Q: What does HSE06 on r2SCAN geometries give for an O atom (neighbours Ga at 1.82 Å (which has 4 O), Ga at 1.85 Å (3 O), Zn at 1.90 Å (4 O); 3.31 Å from the defect) at an O vacancy holding one H (charge 0; as H on metal; the missing O was bonded to 3 Ga; nearest metals Ga at 1.9 Å, Ga at 2.0 Å, Ga at 2.4 Å, Zn at 2.9 Å and Zn at 3.4 Å) in amorphous ternary oxide containing gallium and zinc in a mole ratio of 1 to 1 (remark: a learned potential made the glass; it may ionize in a larger cell; this form is never the stable one in HSE06)?
A: The s contribution to the local spin moment in the PAW sphere is 0.012 electrons and the p-orbital spin population in the atom's PAW sphere is 0.034 electrons.

Q: What does RPBE//r2SCAN+rVV10 give for NH2-functionalized reconstructed α-cristobalite SiO2(101) after replacing 2.5 NH2 per square nanometre with F (1.63 nm² cell) (remark: the surface is metastable, as it has a lower form)?
A: The vacuum level shift relative to the unmodified surface, referenced to the electrostatic potential deep in the slab is 1.21 eV.